DFT results

With r2SCAN+rVV10, we obtain for C12H14N2S6 in P-1 an electron effective mass at 2° from the b axis of 2.2 m₀ and an effective mass of conduction electrons along a direction inclined 3° to the reciprocal lattice vector a* of 25 m₀.

With r2SCAN meta-GGA, we obtain for Ca2ZnAsN in P21/m an effective electron mass in the b direction of 0.71 m₀, an effective mass of conduction electrons along a direction inclined 20° to the reciprocal lattice vector a* of 0.92 m₀ and a conduction-band effective mass at 20° from the c axis of 1.3 m₀.

Calculations on AuSiAs in C2 with r2SCAN meta-GGA yield an electron effective mass along a direction 2° from [10−1] of 0.25 m₀, an electron effective mass along a direction 9° from [101] of 0.35 m₀ and an effective electron mass in the b direction of 0.54 m₀.

Calculations on Cs3AgS2 in R-3c with r2SCAN+rVV10 yield a conduction-band effective mass parallel to the ab plane of 0.57 m₀ and an electron effective mass along the c axis of 0.32 m₀.

Calculations on SrSnO3 in P21/c with r2SCAN meta-GGA yield an electron effective mass along a direction 7° from [10−1] of 0.38 m₀ and an electron effective mass perpendicular to that direction of 0.35 m₀.

Calculations on NaTl3Fe2Cl8 in C2 with r2SCAN+U+rVV10 yield an effective electron mass in the b direction of 42 m₀.

Calculations on PdPtCl6 in C2/m with r2SCAN+rVV10 yield an electron effective mass along the c axis of 0.74 m₀ and an effective electron mass in the b direction of 3.8 m₀.

With r2SCAN+U, we obtain for NaLi3CrSbO6 in C2 an effective mass of conduction electrons along a direction inclined 2° to the reciprocal lattice vector a* of 0.62 m₀, an effective electron mass in the b direction of 0.65 m₀ and a conduction-band effective mass at 2° from the c axis of 1.0 m₀.